Compound & Theory & C-H distance in the transition state (breaking bond) [Å] & Magnitude of the transition state's imaginary frequency (rigid slab) [cm-1] & Net Bader charge on the adsorbate in the transition state [e] & Zero-point correction to the forward barrier [eV] \\
\hline
the reaction CH4* → CH3* + H* on Ru(10-15) & rev-vdW-DF2 & 1.51 & 874 & -0.13 & -0.14 \\